formula	symmetry	system	method	remark	result
Cd2Zn3S2Se3	R3m	-2% biaxial strain in the (11-20) plane	HSE06 hybrid DFT	-	theoretical smallest direct gap 1.770 eV; energy relative to the unstrained cell 6.472 meV/atom; mean in-plane stress, positive in tension -2.155 GPa
orthorhombic SiS2	-	-	PBEsol+D3(BJ)	doubtful: it relaxed to a cell whose proportions differ from the given one's by over 8%	theoretical smallest direct gap 2.751 eV
N2SeS2O2	C2/c	at 2 GPa	DFT-LDA	-	theoretical smallest direct gap 1.017 eV
RbCdIrBr4Cl2	C2	-	HSE06 hybrid DFT	-	theoretical smallest direct gap 3.382 eV
Rb2CaMgF6	Fm-3m	at 1.5 GPa	HISS	-	theoretical smallest direct gap 10.52 eV
MgScGaO4	Imma	-	evGW0@r2SCAN	-	theoretical smallest direct gap 5.774 eV
SnP	R-3m	-	HSE06+D3(BJ)	doubtful	theoretical smallest direct gap 0.627 eV
In2Al2As3Sb	Cm	-	B1WC	-	theoretical smallest direct gap 1.095 eV